Simulation summary

Crystal; Space group; Method; Remark; Highest Γ-point phonon frequency [cm^-1]
orthorhombic MgSc₂In; Cmcm; DFT-HSE06; without LO-TO splitting; 290